DFT results

| compound | space group | system | theory | remark | result |
|---|---|---|---|---|---|
| amorphous indium gallium oxide (In:Ga = 1:2 in atomic ratio) with interstitial hydrogen | - | EF at CBM, ½H₂ as reference state, 180-atom structure no. 8 | HISS | a learned potential made the glass; not checked against measurements; includes a lasting rearrangement of the glass | energy of formation at the most favourable site as a hydroxyl group with two neighbouring trapped electrons (charge -1) -0.30 eV |
| gas-phase reaction Al(CH3)3 + cyclo[OSiH2OSiH2] → Al(OSiH2OSiH2CH3)(CH3)2 | - | second reactant: a molecular model of a siloxane ring of two Si; surface modeled: silica | transition-state theory with Eckart tunneling on PBE0-D3(BJ)//ωB97X-D3(BJ) | not checked against measurements; overstated, as the saddle lies below the reactants | log10 of the high-pressure-limit rate constant (cm³ molecule⁻¹ s⁻¹) at 100 °C -9.5; log10 of the high-pressure-limit rate constant (cm³ molecule⁻¹ s⁻¹) at 200 °C -9.4; log10 of the high-pressure-limit rate constant (cm³ molecule⁻¹ s⁻¹) at 300 °C -9.6; log10 of the high-pressure-limit rate constant (cm³ molecule⁻¹ s⁻¹) at 400 °C -10.1 |
| w-AlN | - | Oᵢ, q = +1, spin S = 1/2 | HSE06 (partly with r2SCAN force constants) + T-matrix | not checked against measurements; the defect's scattering is probably a little low; a weak resonance can come from the cell's size; leaves out scattering by the defect's spin or reorientation | ν_res for phonon scattering 5.7 THz |
| symmetric Σ5 [001] tilt grain boundary on the (310) plane of CsCl-type NiAl containing Mn in place of Al | - | boundary loaded with 1.29 solute atoms per nm² | RPBE | not checked against measurements | segregation energy from the same sort of site in bulk NiAl (negative if bound) at the most stable site -0.07 eV |
| amorphous mixed oxide of indium, gallium and zinc in the atomic proportions 2:1:1 | - | O atom (bonded to 1 In, 1 Ga and 1 Zn; 2.61 Å from the defect) at an O vacancy holding two H (charge 0; as two H on metals; the missing O was bonded to 2 Ga and 1 Zn; nearest metals Ga at 1.9 Å, Zn at 1.9 Å, Ga at 2.2 Å, Ga at 2.8 Å and In at 3.6 Å) | LAK on r2SCAN geometries | such values missed their lab check; a learned potential made the glass; includes a lasting rearrangement of the glass | NQCC C_Q for ¹⁷O 5.01 MHz |
| an isolated pair of neutral Se and Os atoms | - | lowest electronic state found, classical scattering by the repulsive part of the potential, by centre-of-mass energy | scalar-relativistic r2SCAN | not checked against measurements | transport cross-section σtr at E = 100 eV 4.71 Å²; transport cross-section σtr at E = 300 eV 3.11 Å²; transport cross-section σtr at E = 1000 eV 1.76 Å²; transport cross-section σtr at E = 3000 eV 0.982 Å² |
| gas-phase ion-pair formation e⁻ + GeMe2(NH2) → GeMe2⁺ + NH2⁻ + e⁻ | - | - | ωB97M-V//ωB97X-D3(BJ) | not checked against measurements | minimum energy thermochemically required for the reaction at 0 K 9.64 eV |
| OsSi | Pm-3m, cubic | V_Os | DFT (PBEsol) | the same calculation in r2SCAN missed its lab check on diffusion in compounds | Em 4.58 eV; sum of defect formation energy and migration barrier, stoichiometric crystal at 300 °C 5.77 eV |
| amorphous InGaZnO₄ | - | O atom (bonded to 3 In and 1 Zn; 3.18 Å from the defect) at an O vacancy holding two H (charge 0; as two H on metals; the missing O was bonded to 1 Ga and 3 Zn; nearest metals Zn at 1.7 Å, Zn at 1.9 Å, Zn at 2.5 Å, Ga at 3.1 Å and In at 3.4 Å) | r2SCAN meta-GGA | such values missed their lab check; a learned potential made the glass | NQCC C_Q for ¹⁷O -3.19 MHz; electric field gradient asymmetry parameter 0.29 |
| W(110) (clean surface) | - | tetrakis(dimethylamido)zirconium adsorbed on a full inhibitor layer of acetic acid (bound by AcOH → C2H3O2* + ½ H2; 7.4 per nm²), less one molecule per cell,, 1.48 nm² periodic slab model | r2SCAN+rVV10 | - | shortest intermolecular H···H contact (molecule to inhibitor) 2.22 Å; z-position of the precursor Zr relative to the top heavy atom of the undisturbed layer 4.0 Å; net charge of the adsorbed molecule by Bader charge analysis 0.01 e |
| electron-attachment-induced fragmentation of vapor-phase WO(OH)₂ into W(OH)₂⁻ and neutral O | - | - | ωB97M-V//ωB97X-D3(BJ) | not checked against measurements | minimum energy thermochemically required for the reaction at 0 K 6.99 eV |
| reaction Cu(dmap)2* → Cu(CH3N(CH3)CH2CH(CH2)O)(dmap)* + H* on Al-terminated θ-CuAl2(001) precovered with 21.9 Cu per nm² | - | 1.83 nm² cell, dmap: 1-dimethylamino-2-propoxide | harmonic transition-state theory on r2SCAN+rVV10//rev-vdW-DF2 | the same calculation in rev-vdW-DF2 missed its lab check on clean surfaces' barriers; the layer has a lower arrangement that the search missed; the barrier may be far too high, as the path may not begin at the reactant's lowest pose; the surface itself rearranges; the layer rearranges into a lower form than its reference; the layer is metastable; may be too fast, as any rise to the separated fragments isn't counted | base-10 logarithm of the reactive sticking coefficient at 300 °C 0.0 |
| Σ3 (112)[1-10] symmetric tilt grain boundary in rock-salt TiN | - | - | r2SCAN meta-GGA | not checked against measurements | grain boundary energy (γgb) 2.389 J/m2; excess volume per unit area 0.42 Å |
| gas-phase reaction GaHEt2 → GaHEt + Et | - | - | a collision-limit estimate on PBE0-D3(BJ) | not checked against measurements | common logarithm of an upper bound on the high-pressure-limit rate constant in s⁻¹ at 200 °C -11.2; common logarithm of an upper bound on the high-pressure-limit rate constant in s⁻¹ at 300 °C -5.8; common logarithm of an upper bound on the high-pressure-limit rate constant in s⁻¹ at 400 °C -1.9 |
| tetragonal (P42/nmc) ZrO₂ co-doped with Al on 12.5% and Ti on 6.25% of the cation sites, with compensating vacancies on 3.12% of the O sites | - | unstressed, disorder represented by a single Zr₂₆Al₄Ti₂O₆₂ quasirandom cell | r2SCAN+rVV10 | the tetragonal cell is distorted, and is tetragonal only on average | crystal density 5.586 g/cm³; effective frequency of the polar phonons 256 cm-1 |
| bare Mo(110) | - | full inhibitor layer of pentanenitrile (bound by BuCN → C5H8N* + ½ H2), 1.54 nm² cell, 2.6 molecules per nm² | r2SCAN+rVV10 | this method missed its lab check on layers' densities and losses | average reaction energy per molecule -3.09 eV; ΔEr of re-attaching the weakest-held molecule -2.56 eV |
| Mg–Rh pair (neutral atoms, isolated) | - | lowest-energy state found, separate α and β spatial orbitals | scalar-relativistic r2SCAN | - | net number of unpaired electrons at 0.5 Å 1; net number of unpaired electrons at 0.7 Å 3; net number of unpaired electrons at 0.8 Å 1; net number of unpaired electrons at 0.9 Å 1; net number of unpaired electrons at 1 Å 1; net number of unpaired electrons at 1.1 Å 1 |
| rhombohedral Sb₂Te₃ | R-3m, rhombohedral | Mg_Sb, atoms exchanged with reservoirs of the pure elements | rev-vdW-DF2 with HSE06 band edges | an unsure finite-size correction; not checked against measurements | formation energy with the Fermi level at midgap -1.61 eV; most stable charge state with the Fermi level at midgap -1 e |
| Si(100)-(2×1), with one F on each dimer atom | - | Mo atom (bonded to 2 O and 2 Cl) of intact adsorbed MoO2Cl2, coverage 0.85 per nm² | PBEsol ΔSCF on r2SCAN+rVV10 geometries | its lab check passed, but had no case like this; its calibration, in a metal, may not carry over; a bond of the surface opens; less sure, as electrons probably drifted into a level that the hole pulls down; less sure for a transition metal in a compound | Mo 3d5/2 BE (vs. E_vac of the adsorbate-free surface, one-point calibration to experiment) 236.82 eV |
| amorphous In-Ga-Zn oxide (In:Ga:Zn = 5:1:6) | - | In atom (neighbours O at 2.07, 2.07, 2.08 and 2.15 Å; nearest metal In at 3.11 Å; 2.02 Å from the defect) at an O vacancy (charge +1; the missing O was bonded to 2 In and 2 Zn; nearest metals Zn at 2.0 Å, In at 2.0 Å, In at 2.1 Å, Zn at 2.2 Å and Zn at 3.1 Å) | r2SCAN meta-GGA | a learned potential made the glass; it may ionize in a larger cell; this form is never the stable one in HSE06 | Ns↑ − Ns↓ in the atom's PAW sphere 0.010 electrons; np↑ − np↓ within the atomic PAW sphere 0.007 electrons; d component of the site-projected spin magnetisation (PAW sphere) 0.005 electrons |
| gas-phase dissociative ionization e⁻ + AlCl2(OPh) → AlCl2 + OPh⁺ + 2 e⁻ | - | - | B2GP-PLYP-D3(BJ)//ωB97X-D3(BJ) | not checked against measurements | minimum energy thermochemically required for the reaction at 0 K 12.68 eV |
| polar orthorhombic (Pca21) ZrO2 with Ge on 3.12% of the cation sites and uncompensated vacancies on 1.56% of the O sites | - | stress-free, one quasi-random Zr31GeO63 cell, single domain, axis 1 the long one and 3 along the polarization as counted from fluorite | DFT (PBEsol) | not checked against measurements | d33 piezoelectric coefficient -3.0 pm/V; d31 piezoelectric coefficient -2.3 pm/V; d32 piezoelectric coefficient -3.5 pm/V; d15 piezoelectric coefficient -5.7 pm/V; d24 piezoelectric coefficient 9.7 pm/V; effective piezoelectric coefficient d33,f of a clamped film along c -4.82 pm/V |
| gaseous Hf(SiMe3)(OMe)3 | - | name: trimethoxo(trimethylsilyl)hafnium | B2GP-PLYP-D3(BJ)//ωB97X-D3(BJ) | not checked against measurements; the ion is at best metastable | anion VDE 0.60 eV |
| NiSi₂(021) | - | fluorite-type, no reconstruction, stepped surface with (111) terraces ending in a full Si-Ni-Si layer, edge termination ranked most stable by PBEsol at the midpoint of the chemical potential range, minimum coordination number 6 (on Si), 1 extra Si atom per period with respect to the crystal and its terraces | LDA on rescaled PBEsol geometries | not checked against measurements | surface formation energy (chemical potentials midway between the pure elements' limits) 1.6 J/m2 |